Computed values

ordered Hg0.8Zn0.2S0.2Te0.8 [Cm] by MACE-MPA-0 (machine-learned potential) → Voigt–Reuss–Hill shear modulus 14.66 GPa, Hill Young's modulus EH 38.75 GPa, highest Gamma-point phonon wavenumber of the calculated cell 237.1 cm^-1, νH 0.322, longitudinal wave speed cL in a polycrystal 2.818 km/s, transverse sound velocity vt of the polycrystalline aggregate 1.444 km/s
V2TeSe3 [P-3m1] by rVV10 → atomic volume 22.2 Å3/atom